{"formula": "AlN(101̄0) with each topmost Al capped by one OH and each topmost N by one H", "case": "etch step *Al + *OH + HCl(g) → *Al-Cl + H2O(g) (HCl turning OH into H2O), 0.93 nm² supercell", "xc": "r2SCAN+rVV10", "remark": "the surface is metastable, as it has a lower form", "length of the new Al-Cl bond in the product [Å]": 2.16}